TaNO (C2/m), -1.5% uniaxial strain along [001] by r2SCAN => lowest optical phonon at the zone centre (negative if imaginary) 64.65 cm⁻¹, mean electronic relative permittivity 6.732, long-wavelength refractive index (mean over directions) 2.595